First-principles data

* hexagonal iron monogermanide, (0001) face: r²SCAN (remark: on the Fe3Ge side of (0001), next to Fe) r²SCAN barrier height E$_{b}$ for dissociative chemisorption of gaseous CH$_{4}$ 1.251 eV, E$_{FS}$(CH$_{4}$ dissociation, adjacent fragments, r²SCAN) 0.23 eV, r2SCAN transition-state energy for CH$_{4}$ dissociation 1.25 eV
* AlSb (space group F-43m), (110) surface: r²SCAN (remark: on (110), C next to Al, H to Al and Sb) r²SCAN barrier height E$_{b}$ for dissociative chemisorption of gaseous CH$_{4}$ 1.457 eV, E$_{FS}$(CH$_{4}$ dissociation, adjacent fragments, r²SCAN) 0.56 eV
* A15 PbNb$_{3}$, (100) face: r²SCAN (remark: on (100), next to Nb) r²SCAN barrier height E$_{b}$ for dissociative chemisorption of gaseous CH$_{4}$ 0.088 eV, r²SCAN barrier height ΔE‡ for dissociating adsorbed CH$_{4}$ 0.29 eV, r2SCAN transition-state energy for CH$_{4}$ dissociation 0.09 eV, E$_{FS}$(CH$_{4}$ dissociation, adjacent fragments, r²SCAN) -1.65 eV
* AlZr$_{2}$C MAX phase (space group #194), (0001) face: r²SCAN (remark: on the Zr side of (0001), next to Zr) r²SCAN barrier height E$_{b}$ for dissociative chemisorption of gaseous CH$_{4}$ 0.171 eV, E$_{FS}$(CH$_{4}$ dissociation, adjacent fragments, r²SCAN) -2.44 eV, r2SCAN transition-state energy for CH$_{4}$ dissociation 0.17 eV
* AlHg$_{2}$AgS$_{4}$ (space group #121), (102) face: r²SCAN (remark: on (102), C next to Al, H to S) r²SCAN barrier height E$_{b}$ for dissociative chemisorption of gaseous CH$_{4}$ 1.139 eV, r²SCAN barrier height ΔE‡ for dissociating adsorbed CH$_{4}$ 1.28 eV, r2SCAN transition-state energy for CH$_{4}$ dissociation 1.14 eV, E$_{FS}$(CH$_{4}$ dissociation, adjacent fragments, r²SCAN) -0.05 eV
* Mn6Ga29 (space group P-1), (01-1) surface: r²SCAN (remark: on the first side of (01−1), next to Mn) r²SCAN barrier height E$_{b}$ for dissociative chemisorption of gaseous CH$_{4}$ 0.877 eV, r2SCAN transition-state energy for CH$_{4}$ dissociation 0.88 eV
* TiScGe (space group #139), (001) face: r²SCAN (remark: on (001), C next to Sc, H to Ge and Sc) r²SCAN barrier height E$_{b}$ for dissociative chemisorption of gaseous CH$_{4}$ 1.213 eV, r²SCAN barrier height ΔE‡ for dissociating adsorbed CH$_{4}$ 1.36 eV, r2SCAN transition-state energy for CH$_{4}$ dissociation 1.21 eV
* LaLiSb (space group #187), (10$\bar{1}$1) face: r²SCAN (remark: on the Li side of (10−11), next to La and Li) r²SCAN barrier height E$_{b}$ for dissociative chemisorption of gaseous CH$_{4}$ 0.54 eV, r²SCAN barrier height ΔE‡ for dissociating adsorbed CH$_{4}$ 0.68 eV, r2SCAN transition-state energy for CH$_{4}$ dissociation 0.54 eV, E$_{FS}$(CH$_{4}$ dissociation, adjacent fragments, r²SCAN) -1.40 eV